DFT results

hexagonal lanthana, Zr dopant on a La site (Zr_La), charge 0, spin 1/2, about Cs symmetry, nucleus: La with 7 O at 2.37 to 2.95 Å, 3.57 Å from the atom with the most spin, mean of 2 alike / HSE06 hybrid DFT (remark: hardly checked against measurements for such a metal; this charge is never the stable one; the isotropic part lacks core polarization) / principal ¹³⁹La hyperfine coupling of smallest magnitude: -0.21 MHz / ¹³⁹La A-tensor principal component (intermediate in magnitude): -13.0 MHz / lanthanum-139 principal hyperfine constant Azz (largest in magnitude): -15.2 MHz